First-principles data

| crystal | space group | case | theory | remark | result |
|---|---|---|---|---|---|
| dissociation of adsorbed SiHF2 into adsorbed SiF2 and H on the Co/Si-terminated CoSi2(110) surface | - | - | harmonic transition-state theory on r2SCAN+rVV10//rev-vdW-DF2 | the same calculation in rev-vdW-DF2 missed its lab check on barriers | log10(k_f/s⁻¹) at 200 °C 12.6; log10(k_f/s⁻¹) at 300 °C 12.7; log10(k_f/s⁻¹) at 400 °C 12.8; 300 °C reverse rate constant per site at unit coverages, log10(k/s⁻¹) 12.4 |
| slab of Si(100)-(2×1) with each dimer atom capped by one H and 5.1 caps per nm² subsequently exchanged for F | - | recoil ejection of SiF from the surface, kick along the outward normal to the group SiF as a whole, which has 3 Si-Si bonds to the surface and whose Si lies 1.52 Å below the highest atom, 1.18 nm² cell at 0 K, one trajectory after a recoil of 8.61 eV | r2SCAN molecular dynamics | - | net potential-energy increase ΔE_p after 8.8 fs 0.94 eV; net potential-energy increase ΔE_p after 19.3 fs 2.93 eV; net potential-energy increase ΔE_p after 29.8 fs 4.51 eV; net potential-energy increase ΔE_p after 44.8 fs 5.27 eV; net potential-energy increase ΔE_p after 61.3 fs 5.50 eV; net potential-energy increase ΔE_p after 79.3 fs 6.01 eV |
| a-InGaZnO4 | - | O atom (bonded to 2 In, 1 Ga and 1 Zn; 2.94 Å from the defect) at an O vacancy holding one H (charge +1; as H on metal; the missing O was bonded to 1 In and 2 Ga; nearest metals Ga at 1.9 Å, Ga at 2.1 Å, In at 2.3 Å, Zn at 2.8 Å and Zn at 3.1 Å) | DFT-r2SCAN | not checked against measurements; a learned potential made the glass; includes a lasting rearrangement of the glass; without the cell's charged background, about 0.2 eV higher per unit of positive charge; with the core hole its sign may differ | O 1s binding energy shift without final-state effects, relative to the O average in the defect-free film -0.06 eV; change in the atom's initial-state O 1s binding energy on introducing the defect -0.02 eV |
| La3HfBi5 | P63/mcm | r2SCAN structure | PBEsol + Boltzmann transport with a constant mean free path | the same calculation in r2SCAN missed its lab check; without dispersion, so weakly bound layers or chains may lie too far apart; so anisotropic that a polycrystal's value can lie far from the mean | weak-field ordinary Hall coefficient at 295 K with the magnetic field along the a axis 10.2 ×10⁻¹⁰ m³/C; low-field ordinary Hall coefficient R_H at 295 K for B ∥ c -43.7 ×10⁻¹⁰ m³/C; orientationally averaged weak-field ordinary Hall coefficient at 295 K -7.79 ×10⁻¹⁰ m³/C |
| reaction H2* → 2 H* on Ru(0001) precovered with 1.9 dmbd per nm² | - | 1.59 nm² cell, dmbd: 2,3-dimethylbutadiene | r2SCAN+rVV10//rev-vdW-DF2 | not checked against measurements; an adsorbed state may be short-lived | reaction energy with each species adsorbed separately -0.85 eV |
| bare Cu(100) | - | ordered monolayer of the carboxylic acid C3H6O2 (R-COOH → RCOO* + ½ H2, R = ethyl), 4.51 molecules per nm², 2 per cell | r2SCAN+rVV10 on rev-vdW-DF2 geometries | not checked against measurements | energy of reaction per attached molecule starting from the unfunctionalised substrate and the gas (negative if downhill) -1.31 eV; work function of the bare surface 4.65 eV |
| the gas-phase dissociative electron attachment e⁻ + MeOH → OCH3 + H⁻ | - | parent molecule: methanol | B2GP-PLYP-D3(BJ)//ωB97X-D3(BJ) | not checked against measurements | thermochemical reaction threshold ΔE(0 K) 3.82 eV |
| amorphous 3:1:1 indium-gallium-zinc oxide | - | In atom (bonded to 5 O at 2.09 to 2.36 Å), defect-free, quenched sample 4 | r2SCAN with semicore states | such values missed their lab check, which had only other elements; a learned potential made the glass | quadrupole coupling constant C_Q of ¹¹⁵In 143 MHz |
| AlMe3 adsorbed on hydroxylated α-Al2O3(1-102), with 4.1 terminal OH and 4.1 bridging OH per nm² | - | coverage 0.82 per nm², intact | r2SCAN+rVV10 | at best metastable, as a reacted form is lower in r2SCAN+rVV10 | Bader charge on the adsorbate (net, positive for electron loss) 0.03 e; adsorption-induced change in vacuum level, ΔE_vac 0.50 eV |
| β-Si3N4(0001) with 6.0 × 10^14 cm⁻² NH2 and 6.0 × 10^14 cm⁻² NH | - | etch step (*N)2(*NH)Si(NH2) + HF(g) → (*N)2SiF(NH2)···*NH2 (HF adding across the Si-N back bond (to *NH), with a neighbouring group of the surface as the proton's relay), 1.50 nm² cell | HSE06-D3(BJ)//r2SCAN+rVV10 | not checked against measurements | energy of adsorption before the reaction step (negative if bound) -0.72 eV; reaction energy from the separated reactants to the product 0.41 eV |
| ZnTe | F-43m | interstitial H, in the lowest form on its migration path | DFT-r2SCAN | a rival form or path lies close; not checked against measurements | lowest principal value of the force dipole tensor at defect charge q = -1, Fermi level at the top of the valence band (positive when it dilates the crystal) 0.5 eV; intermediate principal double-force moment of the defect (elastic dipole, positive = expansive), charge -1, Fermi level at the top of the valence band 1.8 eV; most positive principal value of the elastic dipole tensor for charge state -1, Fermi level pinned at the VBM (positive for an expansive defect) 2.1 eV |
| gaseous OsBr4 | - | name: osmium tetrabromide | binary-encounter-Bethe (BEB) theory on Hartree-Fock orbitals with an ωB97M-V threshold | not checked against measurements; Hartree-Fock's electronic state may differ from DFT's; a ground state's spin is unsure | Maxwell-averaged electron ionisation rate coefficient ⟨σv⟩ at T_e = 2 eV 6.9e-16 m³/s; Maxwell-averaged electron ionisation rate coefficient ⟨σv⟩ at T_e = 3 eV 5.2e-15 m³/s; Maxwell-averaged electron ionisation rate coefficient ⟨σv⟩ at T_e = 5 eV 3.2e-14 m³/s; Maxwell-averaged electron ionisation rate coefficient ⟨σv⟩ at T_e = 10 eV 1.5e-13 m³/s |
| Pca2₁ ZrO2 with 12.5% Lu on cation sites, compensated by vacancies on 3.12% of O sites | - | stress-free, one quasi-random Zr28Lu4O62 cell, uniform polarization reversal through the tetragonal structure | r2SCAN+rVV10 | - | transition-state cell volume normalized per cation site 34.20 Å^3; calculated E_gap (at the transition state) 4.11 eV |
| Nb | Im-3m | vacancy-mediated jump of one Sn solute atom into an adjacent vacant Nb site, 2.86 Å jump with fractional vector 0.5, 0.5, 0.5 | DFT-r2SCAN | not checked against measurements | activation barrier for the jump 0.89 eV |
| model SiOCH surface (methylated a-SiO2, 2.8 Si-CH3 and 1.4 OH per nm²) bearing O-MoOCl3* formed from O-H* and MoOCl4 with release of HCl | - | reaction MoOCl3* + H2 → MoHCl3(OH)*, 1.45 nm² cell | optB88-vdW//r2SCAN+rVV10 | not checked against measurements; one patch of a glass that a learned potential made; the reference surface relaxed to a lower form; the slab may have a lower form | activation barrier from the adsorbed state 2.11 eV; apparent activation energy relative to the separated reactants 2.00 eV; E(adsorbed products) − E(separated reactants), with the surface annealed 0.76 eV |
| pair of neutral B and Tl atoms in vacuum | - | lowest electronic state found, positive if the Tl end is positive | scalar-relativistic r2SCAN | - | electric dipole moment μ(r = 0.5 Å) 0.00 D; electric dipole moment μ(r = 0.6 Å) -2.73 D; electric dipole moment μ(r = 0.7 Å) -1.30 D; electric dipole moment μ(r = 0.8 Å) -0.62 D; electric dipole moment μ(r = 0.9 Å) -0.06 D; electric dipole moment μ(r = 1 Å) 0.45 D |